First-principles data

La2GaAl5 (Amm2) by HSE06 => volume 22.2 Å³/atom
ZrTiGe2O8 (Cm), neutral H interstitial, 36-atom cell by LC-ωPBE (remark: doubtful) => calculated widest gap near the Fermi level 7.377 eV
trigonal Al₂Cu₃CoHf₂ (P3m1, no. 156), neutral vacant aluminum site (Vac_Al) (next to 3 Co and 3 Cu), supercell of 32 atoms by PBEsol => density of states within about 0.4 eV of the Fermi level 0.570 states/eV per atom
triclinic MoTi₄Zr₂N₇ (P1̄, no. 2), neutral vacant nitrogen site (Vac_N) (next to 1 Mo, 4 Ti and 1 Zr), relative to the pure elements, supercell of 42 atoms by HSE06 (remark: doubtful: it includes the strain energy of another functional's geometry) => formation energy 2.06 eV
B2 RhAl (Pm-3m), Ge substituting for Rh, 1 in 32 by MS0 => density of states within about 0.4 eV of the Fermi level 0.296 states/eV per atom
tetragonal AuPd₃Ca₂Si₄ (P4̄m2, no. 115), neutral vacant palladium site (Vac_Pd) (site 3 of 3), relative to the pure elements, supercell of 40 atoms by r²SCAN+SOC => formation energy 1.71 eV
orthorhombic In₂Mg₅Sr (010) surface (Immm, no. 71), 4.3 Å slab by HSE06 (remark: doubtful: it includes the strain energy of another functional's geometry) => surface energy 0.65 J/m2
trigonal WNb₂ZrN₄ (112̄0) surface (P3m1, no. 156), 5.9 Å slab by r²SCAN => work function 3.78 eV
monoclinic PtSnTi₂Se₈ (C2/m, no. 12), two-dimensional structure, 1L by r²SCAN+D3(BJ) => cleavage energy 0.39 J/m2
tetragonal PdKCsH₄ (100) surface (I4̄m2, no. 119), 15.2 Å slab by HSE06 => electron affinity 1.57 eV
NaPd3Ge2 (Imma) by r²SCAN => lattice constant a 7.295 Å, lattice constant b 9.993 Å, lattice constant c 5.808 Å
YScCu (I4mm), (110) surface, 7.0 Å film by PBEsol => surface energy 1.14 J/m2